DFT results

## Cd4HgSeTe4 in Cm
PBEsol results
remark: doubtful: it relaxed to a cell whose proportions differ from the given one's by over 8%
polycrystalline shear modulus in the Voigt-Reuss-Hill approximation: 13.67 GPa
modulus of elasticity (Hill average): 37.07 GPa
C11: 65.02 GPa
C12: 34.15 GPa
C13: 29.50 GPa
C33: 68.26 GPa

## copper silver hafnium phosphide Cu3AgHf2P4 in Cm
PET-OMat-S (machine-learned potential) results
polycrystalline shear modulus in the Voigt-Reuss-Hill approximation: 51.25 GPa
modulus of elasticity (Hill average): 134.9 GPa
highest zone-center phonon frequency of the computed cell: 372.8 cm^-1
ΔH_mix relative to Cu2HfP2 (P-3m1) and Ag2HfP2 (P-3m1): 28.32 meV atom⁻¹
Poisson's ratio (Hill): 0.317
polycrystalline longitudinal elastic wave velocity v_l: 4.890 km s⁻¹